Computed values

When HfFe2P2 (Pnma) is calculated with r2SCAN meta-GGA, the shear modulus G is 147 GPa and the Young's modulus is 362 GPa.